gas-phase ion-pair formation e⁻ + GaMe2(CH2tBu) → GaMe(CH2tBu)⁺ + CH3⁻ + e⁻ | r2SCAN-D4//ωB97X-D3(BJ) (remark: not checked against measurements) | minimum energy thermochemically required for the reaction at 0 K 8.75 eV
dissociative electron capture by gaseous NbOBr to give NbO + Br⁻ | r2SCAN-D4//ωB97X-D3(BJ) (remark: not checked against measurements) | minimum energy thermochemically required for the reaction at 0 K 0.59 eV